Compound, Case, Theory, Remark, Result
bare W(110) surface, "reaction [C5H4N]* + HfI4 → I* + [C5H4N]HfI3* at a full inhibitor layer of pyridine (bound by pyridine → C5H4N* + ½ H2; 4.7 per nm²), less one molecule per cell,, 1.48 nm² cell", rev-vdW-DF2//r2SCAN+rVV10, "not checked against measurements; from a constrained structure, not a true saddle; the top may be a constrained point on the way into the layer", apparent barrier (transition state vs. separated reactants) 0.02 eV
porous OSG (SiCOH) with CH3/Si = 2/3 (Si27C18O45H54 cell), "reaction Si-CH3 + H2O → Si-OH + CH4 of one molecule with one Si-CH3 bond, at one 1.84 Å bond picked as typical, with the attacked Si bonded to 3 O and 1 C, and the leaving C to 3 H and 1 Si at angles of 110°, 111° and 111° to the bond", r2SCAN+rVV10, "barely checked against measurements; the glass is a bond-switching model; probably about 0.2 eV too low, to judge by coupled cluster on molecules", transition-state energy relative to the gas-phase molecule and pristine glass 1.82 eV; energy barrier relative to the most stable pre-reaction complex at the bond 2.30 eV
amorphous SiO2 with 4.1 OH per nm², "reaction [C2F3O2]* + HfCl4 → Cl* + [C2F3O2]HfCl3 at a full inhibitor layer of CF3COOH (bound by CF3COOH + OH* → C2O2F3* + H2O; 3.4 per nm²), 1.45 nm² cell", ωB97M-V//r2SCAN+rVV10, not checked against measurements; an unconfirmed saddle; one patch of a glass that a learned potential made; the slab has a lower form, apparent barrier (transition state vs. separated reactants) 0.51 eV; activation barrier from the adsorbed state 1.30 eV
"hydroxylated monoclinic ZrO2(-111), with 4.5 bridging OH per nm²", "reaction MoCl5 → MoCl4* + Cl*, 1.33 nm² cell", ωB97M-V//r2SCAN+rVV10, r2SCAN+rVV10 missed its lab check on barriers; an unconfirmed saddle; other bonds change too; the saddle may be that of another motion, apparent barrier (transition state vs. separated reactants) -3.31 eV
amorphous Al2O3 with 7.2×10¹⁴ OH/cm², "reaction O-H* + MoO2Cl2 → O-MoO2Cl* + HCl at a full inhibitor layer of butylamine (bound by BuNH2 + OH* → C4H10N* + H2O; 3.6 per nm²), 1.11 nm² cell", r2SCAN+rVV10, not checked against measurements; an unconfirmed saddle; one patch of a glass that a learned potential made; the slab has a lower form, apparent barrier (transition state vs. separated reactants) -0.30 eV; activation barrier from the adsorbed state 0.67 eV
amorphous SiBCN containing 8 atomic percent hydrogen (modeled as Si28B24N54C8H10), "reaction Si-N + NH3 → Si-NH2 + H-N of one molecule with one Si-N bond, at one 1.74 Å bond picked as typical, with the attacked Si bonded to 4 N, and the leaving N to 1 B and 2 Si at angles of 116° and 121° to the bond", PBE0-D3(BJ) on r2SCAN+rVV10 geometries, "barely checked against measurements; the glass is a bond-switching model; other bonds change too; this glass's gap and easiest reactions may be those of defects; probably about 0.2 eV too low, to judge by coupled cluster on molecules; the attacked bond doesn't fully break", transition-state energy relative to the gas-phase molecule and pristine glass 2.12 eV; energy barrier relative to the most stable pre-reaction complex at the bond 1.95 eV
amorphous HfO2 with 6.7×10¹⁴ OH/cm², "reaction O-H* + Hf(MeCp)2Me(OMe) → O-Hf(MeCp)2(OMe)* + CH4 (Hf(MeCp)2Me(OMe) = methoxo(methyl)bis(methylcyclopentadienyl)hafnium) at a full inhibitor layer of trimethoxy(propyl)silane (bound by Si(nPr)(OMe)3 + H* → SiC5H13O2* + CH4O; 2.5 per nm²), 1.19 nm² cell", optB88-vdW//r2SCAN+rVV10, "not checked against measurements; from a constrained structure, not a true saddle; one patch of a glass that a learned potential made", "apparent barrier (transition state vs. separated reactants) 3.74 eV; activation barrier from the adsorbed state 4.84 eV; ΔETS = ETS(with inhibitor) − ETS(without inhibitor), best site on each surface 4.39 eV"
Si2N2O in non-crystalline form, "reaction Si-O + HF → Si-F + H-O of one molecule with one Si-O bond, at one 1.64 Å bond picked as typical, with the attacked Si bonded to 1 O and 3 N, and the leaving O to 2 Si at an angle of 114° to the bond", r2SCAN+rVV10, "barely checked against measurements; a learned potential made the glass; probably about 0.2 eV too low, to judge by coupled cluster on molecules; the attacked bond doesn't fully break", transition-state energy relative to the gas-phase molecule and pristine glass 1.73 eV; energy barrier relative to the most stable pre-reaction complex at the bond 1.84 eV